First-principles data

[DFT (r2SCAN)] Ir1 Rh4 (P3̄m1): theoretical density = 14.49 g/cm^3, atomization energy per atom = 5.77 eV per atom, electronic density of states at the Fermi level N(E_F) = 1.28 per eV per atom